Calculated properties

monoclinic TaAu5 in #12
functional: SCAN+rVV10
electronic density of states near the Fermi level (within about 0.2 eV): 0.427 states/eV per atom